DFT results

Compound	Symmetry	System	Method	Remark	Result
anhydrite (calcium sulfate)	Cmcm	(100) slab, 3.5 Å thick film	LAK	-	computed smallest direct gap 5.751 eV
Bi<sub>5</sub>SbTe<sub>3</sub>Se<sub>6</sub>	-	nanosheet	hybrid DFT (HSE06)	doubtful	ionization potential 5.73 eV
GeSi3	Pmma	-	optB88-vdW	-	computed smallest direct gap 0.719 eV
SrCdSi<sub>3</sub>	I4mm	-	DFT-PBE	-	density of states within about 0.2 eV of the Fermi level 0.318 states/eV per atom
Si<sub>2</sub>CGe	Pmn2<sub>1</sub>	-	DFT-PBEsol	-	energy of formation 0.29 eV per atom
In<sub>2</sub>GaPAs<sub>2</sub>	Cm	-	PET-MAD-S 1.6 (machine-learned potential)	-	volume 25.6 Å³ per atom
MgCdSSe	P3m1	(11-20) surface, 12.5 Å film	MS2	-	electron affinity 3.77 eV
tungsten dinitride	P-6m2	-	DFT (r2SCAN)	-	computed band gap 1.25 eV
PdHf<sub>2</sub>	Fm-3m	neutral O in an interstitial position (O<sub>i</sub>), hafnium-rich, 24 atoms/cell	MACE-MPA-0 (machine-learned potential)	-	defect formation energy -3.63 eV
hafnium oxide	P4<sub>2</sub>/nmc	neutral vacant Hf site (Va<sub>Hf</sub>), hafnium-rich, 24 atoms/cell	MACE-MPA-0 (machine-learned potential)	-	defect formation energy 16.27 eV
MnFeTe2	P-3m1	-	DFT-PBE	-	mean Fermi velocity 3.626 10⁵ m/s; largest spin moment on one atom 3.529 μB
ordered Ga<sub>0.75</sub>Al<sub>0.25</sub>N	C2/m	(010) slab, 6.0 Å thick film	DFT-PBE	-	mean distance to the nearest neighbour 1.953 Å; distance between the film's outermost nuclei 4.436 Å; shortest distance between two atoms 1.900 Å
ordered Sc<sub>0.6</sub>In<sub>0.4</sub>N	C2/m	substitutional Ti impurity at the Sc site (Ti<sub>Sc</sub>) (site 1 of 2), 1 in every 9 substituted	optB88-vdW	doubtful	net spin moment of the cell 0.394 μB; largest spin moment on one atom 0.217 μB
NaHg	-	(001)-oriented film, approx. thickness 8 Å, Au instead of the outermost Hg	DFT-PBE	-	density of states within about 0.2 eV of the Fermi level 0.356 states/eV per atom
rock-salt magnesium selenide	Fm-3m	(001) slab, 10.9 Å thick film	PET-MAD-S 1.6 (machine-learned potential)	-	surface energy 0.41 J/m²
Sn<sub>3</sub>SiGe<sub>2</sub>C<sub>6</sub>	Cm	-	DFT-PBE	-	mean distance from Si to its 4 nearest neighbours 1.956 Å; mean distance from Ge to its 4 nearest neighbours 2.065 Å